{"formula": "ZnSiN2", "sg": "P3m1", "xc": "GW (G0W0 from PBE)", "computed Eg^dir [eV]": 1.740}
{"formula": "FeS", "case": "sheet, +1.5% uniaxial strain in its plane, at right angles to a shortest lattice vector, other dimensions held", "xc": "optB88-vdW", "average DOS within approximately ±0.2 eV of the Fermi level [states/eV per atom]": 0.521, "strain energy Es [meV per atom]": 1.238, "uniaxial stress (tension positive) [N/m]": 1.086}